[vdW-DF2] (11-20) Be2Zn3Se5 surface in R3m, no. 160, 7.7 Å film: theoretical band gap Eg = 2.11 eV
[HSE] (1 0 0) Y3PSb2 surface in I4/mmm, no. 139, 8.4 Å film: theoretical band gap Eg = 0.00 eV
[PBEsol+DMFT] Ni7Cu5 in Pmm2, no. 25: theoretical band gap Eg = 0.00 eV
[HSE] HfZrMoIr in F-43m: theoretical band gap Eg = 0.00 eV
[RS-DDH] HfZrCl4Br4 in P2, no. 3: theoretical band gap Eg = 5.03 eV
[WC] Cs2HgF4 in I4/mmm, no. 139: theoretical band gap Eg = 2.37 eV
[r²SCAN+SOC] (1 1 0) Sc8RuCu2 surface in C2/m, no. 12, 8.9 Å film: theoretical band gap Eg = 0.00 eV
[HSE] Au2Cu3, (001) film, about 15 Å thick, with Ag for the outermost Au: theoretical band gap Eg = 0.00 eV
[HSE] (10-11) Ta2NbIn2Se6 surface in R32, no. 155, 15.2 Å film: theoretical band gap Eg = 0.00 eV
[GGA-PBEsol] (1 0 0) Sc2GeTe4 surface in I-4m2, no. 119, 5.8 Å film: theoretical band gap Eg = 0.65 eV
[HSE12+SOC] ZrPdGe in Pnma, no. 62: theoretical band gap Eg = 0.00 eV
[HSEsol] (1 1 0) Zr4NbZn5 surface in P4/mmm, no. 123, 7.1 Å film: theoretical band gap Eg = 0.00 eV
[HSE] Au2SeCl2 in P-1, no. 2: theoretical band gap Eg = 0.49 eV
[HSE] (11-20) Pb2CdSn2S5 surface in R-3m, no. 166, 4.1 Å film: theoretical band gap Eg = 2.27 eV
[HSE12s] Sn3Sb2Se6 in P-31m, no. 162: theoretical band gap Eg = 0.00 eV
[rVV10] KSnFI2 in P21/m, sheet, 2 layers: theoretical band gap Eg = 2.54 eV
[HSEsol] Ti3W2Zn in P4/mmm, no. 123: theoretical band gap Eg = 0.00 eV
[HSEsol] Hf3S2SeTe3 in R3, no. 146, sheet, 4 layers: theoretical band gap Eg = 0.31 eV
[GW (G0W0 from r²SCAN)] (0 0 1) CoAsTe surface in P213, no. 198, 8.9 Å film (remark: doubtful): theoretical band gap Eg = 0.78 eV
[DFT-LDA] K2Li2TiS4 in P1, no. 1: theoretical band gap Eg = 0.44 eV
[HSE] Rb2CuAgHfTe4 in C222, no. 21: theoretical band gap Eg = 2.14 eV
[HSE] V12Al3Sn in Fm-3, no. 202: theoretical band gap Eg = 0.00 eV
[HSE] LiCaAs, (001) film, about 8 Å thick: theoretical band gap Eg = 1.21 eV
[HSE] (0 1 0) RbLiCdS2 surface in C2/m, no. 12, 8.4 Å film: theoretical band gap Eg = 2.83 eV